Compound & Symmetry & Case & Theory & Remark & Result \\
\hline
a-SiO$_{2}$ (4.1 OH/nm²) & - & etch step (*O)3SiF + CH3F(g) → (*O)2SiF2 + *OCH3 (CH3F breaking the Si-O back bond), Si site with initial bond lengths Si-F 1.58 Å and Si-O 1.60, 1.61, 1.63 Å, breaking the 1.63 Å bond, 1.45 nm² cell & r²SCAN+rVV10 & one patch of a glass that a learned potential made; one site of one small amorphous model; the reference surface relaxed to a lower form; the surface is metastable, as it has a lower form; charges from the smooth valence density & net Bader charge on the atoms originating from the gas at the transition state -0.09 e; summed Bader partial charge of the atoms supplied by the gas (after reaction, before product desorption) -0.23 e \\
amorphous InGaZnO4 & - & Zn atom (bonded to 5 O at 1.97 to 2.29 Å), defect-free, quenched sample 3 & r²SCAN with semicore states & such values missed their lab check; a learned potential made the glass & electric quadrupole interaction constant C_Q(⁶⁷Zn) -14.3 MHz \\
hydroxylated α-Al2O3(0001), with 15.3 bridging OH per nm² & - & gain peak (mostly the O-H stretch of weakly hydrogen-bonded OH bonded to two Al) in the infrared difference spectrum (after less before, reacting groups only, field normal to the surface, 20 cm-1 line width) of the step O-H* + O-MoF5* → (O)2MoF4* + HF (earlier: MoF6 binds at O-H and loses F as HF), 1.4 nm² cell & r²SCAN+rVV10 & not checked against measurements; the product may have lower forms & IR intensity gain per cell, expressed as a single line of equal peak height 1.5 km/mol \\
a-HfO$_{2}$ (6.7 OH/nm²) & - & reaction Ru(tmm)(CO)3 → Ru(tmm)(CO)2* + CO (Ru(tmm)(CO)3 = tricarbonyl(trimethylenemethane)ruthenium) at a full inhibitor layer of acetylacetone (enol) (bound by Hacac + OH* → C5H7O2* + H2O; 3.3 per nm²), less one molecule per cell,, 1.19 nm² supercell & ωB97M-V//r²SCAN+rVV10 & not checked against measurements; from a constrained structure, not a true saddle; one patch of a glass that a learned potential made & E$_{TS}$ relative to the separated reactants 1.75 eV; activation barrier from the adsorbed state 2.32 eV; change in transition-state energy on inhibition, inhibited minus uninhibited, most favourable site on each surface 1.04 eV \\
RuAl & Pm-3m & free-standing 3.01 nm thick (111) film, 35 atomic layers, both faces Al-terminated, 300 K, current along [1-21] & PBEsol on rescaled r²SCAN geometries & not checked against measurements & ballistic conductance divided by width (G$_{b}$/W) 34.3 G₀/nm; ballistic conductance per unit area 0.882 ×10¹⁵ S/m²; ratio of ballistic conductance per cross-sectional area to that of the bulk 0.642; conductivity ratio σ/σ$_{bulk}$ assuming equal, constant relaxation times 0.418 \\
single Rh adatom on Rh(111) with 25% of the surface-layer atoms replaced by Co & - & - & RPBE & not checked against measurements; the added element's arrangement is assumed & minimum activation energy for surface diffusion by hopping 0.397 eV \\
β-gallium oxide & C2/m & chromium incorporated on the gallium sublattice (Cr$_{Ga}$), 6-coordinate Ga site, mean Ga–O bond length 2.00 Å, spin-only moments 2 μB (charge +1) and 3 μB (charge 0) & HISS & such values missed their lab check & 0 K emission peak width (FWHM) for capture of a CBM electron by the +1 charge state 0.63 eV \\
K + Sn system (two neutral atoms in free space) & - & lowest-lying state found, central collision (b = 0), energy in the centre-of-mass frame & scalar-relativistic MP2 & not checked against measurements & r$_{min}$ at 1 eV 2.310 Å; r$_{min}$ at 3 eV 2.112 Å; r$_{min}$ at 10 eV 1.769 Å; r$_{min}$ at 30 eV 1.454 Å; r$_{min}$ at 100 eV 1.123 Å; r$_{min}$ at 300 eV 0.842 Å \\
Ge1 Ru1 Ti1 & Ima2 & r²SCAN geometry, c < a < b setting & r²SCAN + Boltzmann transport with a constant mean free path & this method missed its lab check; the bands' parts of the mean Hall coefficient nearly cancel, so unequal scattering could change even its sign; so anisotropic that a polycrystal's value can lie far from the mean & ordinary R$_{H}$ (B ∥ a, B → 0, 295 K) -2.67 ×10⁻¹⁰ m³/C; ordinary R$_{H}$ (B ∥ b, B → 0, 295 K) 10.6 ×10⁻¹⁰ m³/C; low-field ordinary Hall coeff. (295 K, B ∥ c, n-type negative) -12.0 ×10⁻¹⁰ m³/C; ordinary Hall coefficient R$_{0}$ in the weak-field limit at 295 K, averaged over directions (negative for electron-like carriers) -1.35 ×10⁻¹⁰ m³/C \\
gas-phase reaction HfCpCl3 + Si(OCH3)(OSiH3)3 → Hf(OSi(OSiH3)3)CpCl2 + CH3Cl & - & second reactant: a molecular model of a methoxy group; surface modeled: silica & PW6B95-D3(BJ)//ωB97X-D3(BJ) & not checked against measurements & H(TS) − H(separated reactants) at 298 K on the singlet (S = 0) surface 164.2 kJ/mol \\
wurtzite GaN & P63mc & As on N's site next to a vacancy of Ga, net spin 0 μB at charge -1 and 1 μB at charge -2 & r²SCAN & the same atoms are lower as another defect; one charge is never the lowest (negative U); this method missed its lab check & (-/2-) defect level above the top of the valence band 1.98 eV; (-/2-) defect level below the bottom of the conduction band 0.39 eV \\
In$_{2}$O$_{3}$ with an amorphous structure & - & O atom (of a hydroxyl; neighbours In at 2.14 Å (which has 5 O), In at 2.25 Å (6 O); H at 0.989 Å; 0.99 Å from the defect) at interstitial H (charge +1; as a hydroxyl; nearest metals In at 2.7 Å, In at 2.7 Å, In at 2.8 Å, In at 3.1 Å and In at 3.3 Å) & r²SCAN & such values missed their lab check; a learned potential made the glass; includes a lasting rearrangement of the glass & ¹⁷O QCC (C_Q) -5.05 MHz; EFG asymmetry parameter η 0.70 \\
a-Ta$_{2}$O$_{5}$ (4.7 OH/nm²) & - & reaction [C6H5N]H* + MoO2Cl2 → [C6H5N]MoOCl2(OH)* at a full inhibitor layer of aniline (bound by aniline + OH* → C6H6N* + H2O; 3.9 per nm²), 1.27 nm² periodic slab, gas held at 10 Pa & transition-state theory on r²SCAN+rVV10 & not checked against measurements; one patch of a glass that a learned potential made; the product can fall back, so it assumes a further step that takes 1 s; the slab has a lower form; with estimated vibrations & log10 of the net rate per site in s⁻¹ at 250 °C, for this reaction in the absence of competing ones -18.2; log10 of the net rate per site in s⁻¹ at 400 °C, for this reaction in the absence of competing ones -17.4; log10 of the net rate per site in s⁻¹ at 550 °C, for this reaction in the absence of competing ones -17.0 \\
In9 La11 Ni4 & Cmmm & r²SCAN geometry, c < a < b setting & GGA-PBEsol & - & average Fermi velocity 2.77 ×10⁵ m/s \\
bare Mo(110) & - & reaction SiMe2(NMe2)2 → SiMe2(NMe2)* + NMe2* (SiMe2(NMe2)2 = bis(dimethylamino)dimethylsilane), 1.12 nm² cell & r²SCAN+rVV10 & crowded by its periodic images & Si–N separation at the saddle point for the bond that breaks 2.41 Å; lower bound on ν$_{imag}$ of the transition state 92 cm^-1 \\
β-Si$_{3}$N$_{4}$(0001) (NH$_{2}$: 6.0 nm⁻², NH: 6.0 nm⁻²) & - & band of the C-H stretch of CH3 bonded to N (the highest in wavenumber of 4 such; one mode per cell) at the reacting site after the step N-H* + Hf(NEtMe)4 → N-Hf(NEtMe)3* + HNEtMe, cell area 1.5 nm² & GGA-PBEsol & the product may have lower forms & mean bond length ⟨r⟩ of the stretching bonds 1.101 Å \\
bare Co(0001) surface & - & MoO2Cl2 adsorbed on a full inhibitor layer of 3-hexyne (bound by hexyne → C6H9* + ½ H2; 3.4 per nm²), less one molecule per cell,, 1.47 nm² periodic slab, gas held at 10 Pa & transition-state theory on optB88-vdW//r²SCAN+rVV10 & not checked against measurements; the reference layer relaxed to a lower form; with estimated vibrations & log₁₀ of the equilibrium fractional surface coverage of the undissociated molecule at 400 °C, reactions excluded 0.0 \\
gaseous N,N-dimethylpropylamine (NMe2Pr) & - & C atom (bonded to 2 H and 2 C), molecule in vacuo & r²SCAN on r²SCAN+rVV10 geometries & - & net Bader charge of the carbon atom in the ground state 0.08 e; final-state partial charge on C from Bader analysis, including the charge of the core hole -1.09 e \\
H/Si(001)-(2×1) (fully covered apart from the reacting sites) & - & band of the symmetric Ge-H stretch of GeH3 bonded to Ge (one mode per cell) at the reacting site after the step Ge2H6(g) → GeH3* + GeH3* (at neighbouring atoms of two dimers in one row (bare Si and bare Ge)), cell area 2.4 nm² & r²SCAN+rVV10 & the product may have lower forms & wave number (harmonic) 2121 cm^-1; anharmonic wavenumber estimated from a Morse potential 2043 cm^-1; vibrational wavenumber in the harmonic approximation with hydrogen exchanged for deuterium 1503 cm^-1 \\
gas-phase reaction Ge(NMe2)2(OH)2 → Ge(NMe2)2(OH) + OH & - & - & ωB97M(2)//PBE0-D3(BJ) & not checked against measurements & ΔH$_{diss}$(298 K) of the bond 439.1 kJ/mol \\
the gas-phase reaction Mo(CO)5 + cyclo[NHSiH2NHSiH2] → MoH(cyclo[NSiH2NHSiH2])(CO)5 & - & second reactant: a molecular model of a silazane ring of two Si; surface modeled: silicon nitride & r²SCAN-D4//ωB97X-D3(BJ) & not checked against measurements; a structure keeps a stray imaginary mode & enthalpy of reaction at 298 K 28.7 kJ/mol \\
aqueous cleavage of the Si-N bond of Si(NHSiH3)2F-NHSiH3 (a cluster model of silicon nitride) by water (helped by NH4⁺) & - & 1 M etchant, 3 more waters treated explicitly, associative channel & ωB97M-V/C-PCM//B3LYP-D4 & this method missed its lab check; in ωB97M-V/SMD it lies below a neighboring minimum, so is no barrier from that side & relative Gibbs energy of TS2 (hydrogen transfer, 25 °C, separated reactants as zero) 77.5 kJ/mol; Gibbs free energy of TS3 (2 H transfers) relative to the separated reactants at 25 °C 75.5 kJ/mol \\
the aqueous oxidation of the Si-Ge bond of SiH2(OH)-GeH3 (a cluster model of SiGe) by H2O2 & - & 3 further explicit waters, etchant at 1 mol/L, multistep oxidation & B3LYP-D4/C-PCM & this method missed its lab check; ωB97M-V's barriers for Ge and SiGe are far above those from measured etch rates & Gibbs free energy rise ΔG (25 °C, between the two barrier-defining points of ωB97M-V) 76.2 kJ/mol \\
a free-standing (100) film of 6 cation layers cut from monoclinic (P21/c) ZrO2 & - & at -1.5% biaxial strain, bare & r²SCAN+rVV10 & this method missed its lab check & relative change in interlayer spacing from the bulk value for cation layers 1 and 2 (layer 1 at the surface, mean of the two faces) -1.9 %; relative change in interlayer spacing from the bulk value for cation layers 2 and 3 (layer 1 at the surface, mean of the two faces) 0.3 %; relative change in interlayer spacing from the bulk value for cation layers 3 and 4 (layer 1 at the surface, mean of the two faces) -0.2 % \\